{"compound": "zinc blende ZnS", "space_group": "F-43m", "system": "substitutional Co on the Zn site, in its lowest form at each charge", "method": "HSE06 hybrid DFT", "remark": "not checked against measurements", "acceptor ionization energy (−1/0) [eV]": 3.06, "shift per unit pressure of the (0/-1) defect level measured from the valence band edge, E_T − E_V [meV/GPa]": -16, "d[E_C − ε(0/-1)]/dP [meV/GPa]": 79}
{"compound": "amorphous HfO2 surface with 6.7 OH groups per nm²", "system": "band of the bend of OH bonded to Hf (mixed with the bend of OH bonded to two Hf; Hf-O stretch of OH bonded to two Hf; the lower in wavenumber of 2 such; one mode per cell), 1.2 nm² cell", "method": "DFT (PBEsol)", "remark": "not checked against measurements; one small patch, and a learned potential made the glass", "I_IR per cell (E ⊥ surface) [km/mol]": 8.9}
{"compound": "Si3N4-on-silicon system with (001) substrate orientation", "system": "N atom (bonded to 1 H at 1.02 Å and 2 Si at 1.71 to 1.76 Å; 3.2 Å from the defect's centre; 0.2 Å into the amorphous Si3N4 from the interface) at interstitial H (charge +1; 0.9 Å into the amorphous Si3N4 from the interface) in a stack", "method": "PBEsol ΔSCF on HSE06 geometries", "remark": "atoms' shifts narrowly missed their lab check; one small model of the interface; a bond of the stack has broken", "ΔE_B(N 1s) referenced to the average line position inside the a-Si3N4 layer without the defect [eV]": 0.14, "nitrogen 1s chemical shift excluding final-state screening, referred to the average photoemission line inside the amorphous Si3N4 film without the defect [eV]": 0.36, "final-state contribution to the N 1s core-level shift relative to the mean line inside defect-free amorphous Si3N4 [eV]": -0.22}
{"compound": "protonolysis channel of the gas-phase In(CH3)3 + CH3CH(CH3)OH reaction leading to In(CH3CH(CH3)O)(CH3)2 + CH4", "method": "transition-state theory with Eckart tunneling on CCSD(T)//ωB97X-D3(BJ)", "remark": "the same calculation in ωB97M-V missed its lab check on rates; its basis overbinds saddles with such heavy atoms, so the barrier is probably too low", "base-10 logarithm of the limiting high-pressure rate constant k_∞ in cm³ molecule⁻¹ s⁻¹ at 100 °C": -18.7, "base-10 logarithm of the limiting high-pressure rate constant k_∞ in cm³ molecule⁻¹ s⁻¹ at 200 °C": -18.1, "base-10 logarithm of the limiting high-pressure rate constant k_∞ in cm³ molecule⁻¹ s⁻¹ at 300 °C": -17.7, "base-10 logarithm of the limiting high-pressure rate constant k_∞ in cm³ molecule⁻¹ s⁻¹ at 400 °C": -17.3}
{"compound": "hydrogen-terminated silicon (100) in the 2×1 reconstruction (one H at each end of every dimer)", "system": "recoil ejection of H from the surface, kick 50° from the outward normal at a random open azimuth to the H atom, which has 1 H-Si bond to the surface and is outermost, 1.18 nm² cell at 0 K, one trajectory after a recoil of 4.711 eV", "method": "r2SCAN molecular dynamics", "spin moment inside the atomic spheres of the hydrogen at 3.23 fs [Bohr magnetons]": 0.00, "spin moment inside the atomic spheres of the hydrogen at 8.68 fs [Bohr magnetons]": 0.33, "spin moment inside the atomic spheres of the hydrogen at 17.24 fs [Bohr magnetons]": 0.36, "spin moment inside the atomic spheres of the hydrogen at 28.52 fs [Bohr magnetons]": 0.38, "spin moment inside the atomic spheres of the hydrogen at 41.24 fs [Bohr magnetons]": 0.38, "spin moment inside the atomic spheres of the hydrogen at 55.23 fs [Bohr magnetons]": 0.38}
{"compound": "hydroxylated hexagonal La2O3(0001) surface at a coverage of 10.0 OH nm⁻²", "system": "Cl atom (in AlCl2; bonded to Al; accepting an H bond from O; one of 2 alike) of the adsorbed product of the step O-H* + AlCl3 → O-AlCl2* + HCl, coverage 0.83 per nm²", "method": "HSE06 ΔSCF on r2SCAN+rVV10 geometries", "remark": "its lab check passed, but had no case like this; one of several forms of this termination; the surface is metastable, as it has a lower form; the product may have lower forms; a little less sure, as it converged slowly", "Cl 2p3/2 core-level binding energy (CLBE, from the surface's pre-adsorption vacuum level, aligned to one measured peak) [eV]": 203.01}
{"compound": "single-layer WSe2 nanosheet", "system": "one impact of a neutral 25 eV Ar atom, incident along the normal, aimed at a point 0.1 Å from the middle of the widest gap between the top atoms, on a line that passes 1.81 Å from Se at the top and 1.94 Å from Se at the top, slab at 0 K, depths below the host's highest atom, negative above it", "method": "r2SCAN molecular dynamics", "remark": "one trajectory, not a mean", "PE gain (t = 223 fs) [eV]": 9.91, "PE gain (t = 306.2 fs) [eV]": 11.40}
{"compound": "fcc nickel", "system": "substitutional Mo adjacent to a Ni vacancy, in the lowest form on its migration path", "method": "DFT (PBEsol)", "remark": "a rival form or path lies close; the same calculation in RPBE missed its lab check", "P_min, lowest principal value of the elastic dipole tensor P_ij (P > 0 for expansion) [eV]": 0.9, "intermediate eigenvalue of the elastic dipole tensor (positive for lattice expansion) [eV]": 0.9, "P_1 (elastic dipole principal values ordered P_1 ≥ P_2 ≥ P_3, positive for dilatation of the crystal) [eV]": 1.0}
{"compound": "aluminum nitride (AlN)", "space_group": "P6_3mc", "system": "cleavage through a sheet of Sn on Al sites in the (10-10) plane, wurtzite structure, 1.62 Sn per nm² or 1 per 4 primitive cells of the plane, neutral cell, cut between atomic planes 1.79 Å apart, with Al and N outermost on both sides", "method": "r2SCAN+rVV10 on r2SCAN geometries", "remark": "not checked against measurements; may depend on the slab's thickness", "change in relaxed work of separation per Sn atom (bulk-to-surface segregation energy, negative if embrittling) [eV]": -3.30, "relaxed (W_sep − W_sep,pure)/W_sep,pure [%]": -16.3, "Griffith work of fracture after relaxation (both fracture surfaces together) [J/m^2]": 4.38}
{"compound": "bare (100) surface of ZrN", "system": "ordered monolayer of the phosphonic acid C6H7O3P (R-PO(OH)2 → RPO3H* + ½ H2, R = phenyl), 3.82 molecules per nm², 2 per cell", "method": "rev-vdW-DF2", "remark": "this kind of calculation missed its lab check; such tilts were far too large", "average chain tilt angle with respect to the surface normal [degrees]": 35}
{"compound": "reaction CoCp(CO)2* → Co(cyclo[CCHCHCHCH])(CO)2* + H* on Si-terminated CoSi2(111) precovered with 6.1 Co per nm²", "system": "1.49 nm² cell", "method": "harmonic transition-state theory on r2SCAN+rVV10//rev-vdW-DF2", "remark": "the same calculation in rev-vdW-DF2 missed its lab check on clean surfaces' barriers; may include the slab's own magnetism; may be too fast, as any rise to the separated fragments isn't counted", "log₁₀ of the surface reaction probability per collision from the gas phase at 300 °C": 0.0}
{"compound": "reaction Ir(C2H4)2(acac)* → Ir(C2H4)(acac)* + C2H4* on Ir(111) precovered with 2.5 acac per nm²", "system": "1.61 nm² cell, acac: acetylacetonate", "method": "harmonic transition-state theory on optB88-vdW//rev-vdW-DF2", "remark": "the same calculation in rev-vdW-DF2 missed its lab check on clean surfaces' barriers; the barrier may be far too high, as the path may not begin at the reactant's lowest pose; may be too fast, as any rise to the separated fragments isn't counted", "log₁₀ of the forward rate constant k_f (s⁻¹) at 200 °C": -6.4, "log₁₀ of the forward rate constant k_f (s⁻¹) at 300 °C": -3.5, "log₁₀ of the forward rate constant k_f (s⁻¹) at 400 °C": -1.4, "log10 of the reactive sticking coefficient at 300 °C, neglecting site blocking by the layer": -11.9}
{"compound": "amorphous Ga2O3", "system": "reaction Ga-O + NH3 → Ga-NH2 + H-O of one molecule with one Ga-O bond, at one 1.78 Å bond picked for a low transition state, with the attacked Ga bonded to 4 O, and the leaving O to 2 Ga at an angle of 140° to the bond, in the product", "method": "r2SCAN+rVV10", "remark": "a learned potential made the glass; other bonds change too; the attacked bond doesn't fully break", "Ga(attacked)–O(leaving) distance [angstrom]": 1.96, "distance between the attacked Ga and the N of the molecule [angstrom]": 1.95, "distance of the transferred hydrogen atom from the molecule's nitrogen atom [angstrom]": 2.22, "internuclear distance r from the migrating H to the leaving-group O [angstrom]": 0.99}
{"compound": "hexagonal gallium nitride", "system": "substitutional Si on the N site, neutral, 1 unpaired electron", "method": "r2SCAN meta-GGA", "Si–Ga distance (4th nearest Ga atom) [angstrom]": 2.27, "Si–Ga stretching force constant for the 4th nearest Ga atom [eV/Å²]": 8.0}
{"compound": "amorphous In-Ga-Zn-O (In:Ga:Zn = 1:3:2)", "system": "O atom (bonded to 1 In and 2 Ga; 2.79 Å from the defect) at an O vacancy holding one H (charge -1; as H on metal; the missing O was bonded to 2 Ga and 2 Zn; nearest metals Ga at 1.8 Å, Zn at 2.2 Å, Ga at 2.4 Å, Zn at 3.3 Å and Ga at 3.6 Å)", "method": "r2SCAN meta-GGA", "remark": "such values missed their lab check; a learned potential made the glass; metals trap two of the electrons, and in HSE06 such forms are almost never as stable as charge +1", "nuclear quadrupole coupling constant C_Q of ¹⁷O [MHz]": 4.85, "electric field gradient asymmetry parameter": 0.66}
{"compound": "amorphous ternary oxide containing indium and gallium in a mole ratio of 1 to 2", "system": "O atom (bonded to 3 Ga; 2.78 Å from the defect) at an O vacancy (charge +2; the missing O was bonded to 3 Ga; nearest metals Ga at 2.0 Å, Ga at 2.1 Å, Ga at 2.2 Å, In at 3.2 Å and Ga at 3.7 Å)", "method": "HSE06 on r2SCAN geometries", "remark": "such values missed their lab check; a learned potential made the glass; includes a lasting rearrangement of the glass", "nuclear quadrupole coupling constant C_Q of ¹⁷O [MHz]": 6.90}
{"compound": "reaction Rh(CH2CHCHCH2)(Cp)* → Rh(Cp)* + CH2CHCHCH2* on Rh(111) precovered with 5.7 NH per nm²", "system": "1.57 nm² cell", "method": "harmonic transition-state theory on r2SCAN+rVV10//rev-vdW-DF2", "remark": "the same calculation in rev-vdW-DF2 missed its lab check on clean surfaces' barriers; the barrier may be too high, as the path starts above the reactants' lowest state; the saddle has no imaginary mode on a rigid slab; DFT didn't follow the whole path; the slab's lower magnetic state isn't used; may be too fast, as any rise to the separated fragments isn't counted", "log10 of the reactive sticking coefficient at 300 °C, neglecting site blocking by the layer": -1.1}
{"compound": "m-zirconium dioxide", "system": "diffusion of interstitial S, path: the lowest for long-range travel within one plane, charge +2", "method": "r2SCAN meta-GGA", "remark": "not checked against measurements", "diffusion barrier [eV]": 2.43}
{"compound": "bare WC(0001), ending in W", "system": "ordered monolayer of the carboxylic acid C9H18O2 (R-COOH → RCOO* + ½ H2, R = octyl), 4.55 molecules per nm², 1 per cell", "method": "r2SCAN+rVV10 on rev-vdW-DF2 geometries", "remark": "not checked against measurements; a carboxylate has bent over, and binds through its carbon too", "monolayer formation energy per molecule from the uncoated substrate and the vapor (negative values favorable) [eV]": -2.66}
{"compound": "hydroxylated w-ZnO(0001) with a bridging OH coverage of 5.6 nm⁻²", "system": "surface Zn atom (bonded to 3 O, and to Cl of the adsorbate; 1.5 Å below the adsorbate-free surface's top heavy atom) beside intact adsorbed SiH2Cl2, coverage 0.92 per nm²", "method": "HSE06 ΔSCF on r2SCAN+rVV10 geometries", "remark": "its lab check passed, but had no case like this; the slab has an unscreened polarization field; the slab's own field lowers the top's lines by roughly 0.2 eV against the substrate's; at best metastable, as a reacted form is lower; a bond of the surface opens", "Zn 2p3/2 chemical shift referenced to the substrate's own Zn 2p3/2 line [eV]": 0.49}
{"compound": "O interstitial near the amorphous Al2O3/amorphous In3GaZn2O8 interface", "system": "2.4 Å into the amorphous In3GaZn2O8 from interface 1, bonded to 2 Ga + 1 O at charge +2, bonded to 2 Ga + 1 Zn at charge -2", "method": "HSE06 hybrid DFT", "remark": "one site in one model; the defect moves or rebonds away from this site; not converged with the cell's size; this method missed its lab check", "effective electron correlation energy, U_eff, of the defect in charge state +1 [eV]": 0.63}
{"compound": "ordered Mg0.25Zn0.75Se", "space_group": "P-43m", "system": "substitutional As on the Mg site, an ordered alloy", "method": "DD-RSH-CAM", "nearest-neighbour distance d_NN of As (neighbour: Se), charge +3 [angstrom]": 2.36, "As off-site displacement, q = +3 [angstrom]": 0.03, "nearest-neighbour distance d_NN of As (neighbour: Se), charge +2 [angstrom]": 2.46, "As off-site displacement, q = +2 [angstrom]": 0.02, "nearest-neighbour distance d_NN of As (neighbour: Se), charge 0 [angstrom]": 2.56, "As off-site displacement, q = 0 [angstrom]": 0.65}
{"compound": "reaction Al(CH3CH(CH2)CH3)2(hfac)* → Al(CH3CH(CH2)CH3)2* + hfac* on Al/Cu-terminated θ-CuAl2(101)", "system": "hfac: hexafluoroacetylacetonate", "method": "harmonic transition-state theory on rev-vdW-DF2", "remark": "this method missed its lab check on barriers; the surface itself rearranges; DFT didn't follow the whole path", "log₁₀ of the forward rate constant k_f (s⁻¹) at 200 °C": 3.3, "log₁₀ of the forward rate constant k_f (s⁻¹) at 300 °C": 5.3, "log₁₀ of the forward rate constant k_f (s⁻¹) at 400 °C": 6.7, "log10 k_b (s⁻¹ per site, unit coverages) at 300 °C": 7.5, "log₁₀ of the surface reaction probability per collision from the gas phase at 300 °C": 0.0}
{"compound": "amorphous ternary oxide containing indium and zinc in a mole ratio of 1 to 5", "system": "Zn atom (bonded to 4 O; 3.16 Å from the defect) at interstitial H (charge +1; as a hydroxyl; nearest metals Zn at 2.2 Å, Zn at 2.4 Å, Zn at 2.4 Å, Zn at 2.7 Å and In at 2.7 Å)", "method": "r2SCAN meta-GGA", "remark": "such values missed their lab check; a learned potential made the glass; includes a lasting rearrangement of the glass", "⁶⁷Zn quadrupolar coupling constant C_Q [MHz]": 34.5, "electric field gradient asymmetry parameter": 0.35}